First-principles data

Ti2AlO5 (Cmcm) / DFT-LDA (remark: doubtful: it includes the strain energy of another functional's geometry) / E_f: -3.45 eV/atom
GeS4Sr2 (P21/m) / DFT (PBEsol) / E_f: -1.46 eV/atom
Co2FeRh (I-4m2) / DFT-LDA (remark: doubtful) / E_f: 0.05 eV/atom
CrPPd5 (P4/mmm) / DFT-LDA / E_f: -0.29 eV/atom
PdPtNi2Si4 (P1), P1 order with 67% unlike pairs / optB88-vdW (remark: doubtful: it includes the strain energy of another functional's geometry) / E_f: -0.46 eV/atom
MgCdMn4S2Se4 (P1) / DFT (PBEsol) (remark: not the ground state) / E_f: -0.48 eV/atom
Al4NP2Sb (P3m1) / r2SCAN meta-GGA / E_f: -0.47 eV/atom
C18H4F4N4Te4 (P-1) / MS1 (remark: doubtful: it includes the strain energy of another functional's geometry) / E_f: 0.02 eV/atom
Co6Hf4Mg3Zn (Pm) / HSE06 hybrid DFT / E_f: 0.16 eV/atom
NiPd2Sn4 (Cm) / MACE-MPA-0 (machine-learned potential) / E_f: -0.38 eV/atom
Al4CuMnSc2 (Amm2) / DFT (PBEsol) / E_f: -0.38 eV/atom
BiS3Sc (R3c) / r2SCAN meta-GGA / E_f: -1.28 eV/atom
HfPdAuAl (F-43m) / DFT-LDA / E_f: -0.71 eV/atom
Ge5S4Se6 (C2/m) / r2SCAN+D3(BJ) / E_f: -0.24 eV/atom
InB5N4P2 (P-6m2) / MS-B86bl (remark: doubtful: it includes the strain energy of another functional's geometry) / E_f: 0.72 eV/atom
Au2CaLa3Si2 (P1) / SevenNet-l3i5 (machine-learned potential) / E_f: -0.76 eV/atom